Simulation summary

At the r2SCAN+U shifted to the HSE06 gap level, Na₃VBO₇P in No. 11 shows a principal refractive index at 589 nm (28° from a) of 1.62, a refractive index along the b axis at 589 nm of 1.62 and a refractive index at 27° from [001] at a wavelength of 589 nm of 1.71.